crystal, symmetry, system, functional, remark, result
formation of AsH3 and GaFCl2(H2O) from HF and GaCl2(AsH2)(H2O) in aqueous solution, -, "undissociated molecules at 1 mol/L in pure water, no explicit solvent", DLPNO-CCSD(T)/CBS//B3LYP-D4 plus ωB97M-V/SMD solvation, checked against only a few measurements; the continuum hydrates HF too weakly, reaction free energy at 25 °C -26.1 kJ mol⁻¹
TiSi, Pnma, "free-standing 0.65 nm thick (100) film, 8 atomic layers, both faces Ti-terminated and cut 0.86 Å above the next Si layer, 300 K, current along [001]", PBEsol on rescaled r²SCAN geometries, not checked against measurements; very sensitive to the Fermi level, G_ball/W 0.822 G₀/nm; ballistic electrical conductance divided by cross-section area 0.0983 ×10¹⁵ S/m²; ballistic conductance per unit area normalised by its bulk value 0.400; σ/σ_bulk (same constant τ) 0.166
CoSi2, Fm-3m, "free-standing 1.13 nm thick (110) film, 6 atomic layers, 300 K, current along [1-10]", PBEsol on rescaled r²SCAN geometries, not checked against measurements, G_ball/W 9.60 G₀/nm; ballistic electrical conductance divided by cross-section area 0.660 ×10¹⁵ S/m²; ballistic conductance per unit area normalised by its bulk value 0.821; σ/σ_bulk (same constant τ) 0.644
the intermediate in the aqueous cleavage of the Si-N bond of Si(NHSiH3)(OH)2-NHSiH3 (a cluster model of silicon nitride) by HF2⁻, -, "3 further explicit waters, etchant at 1 mol/L, associative path; at this point: adduct", ωB97M-V/SMD//B3LYP-D4, -, Si-N Wiberg bond order (bond to the leaving group) 0.39; charge of the central Si in Knizia's intrinsic atomic orbital scheme 1.84 e; IAO partial charge of the leaving nitrogen atom -0.95 e; Wiberg bond order of the new Si–F bond 0.49